Simulation summary

diamond cubic silicon, Se_Si–V_Si pair, q = +1, S = 1/2, approximate Cs symmetry
functional: DD-PBE0 on HSE06 geometries
total selenium spin population: 0.01 electrons
total silicon spin population: 0.99 electrons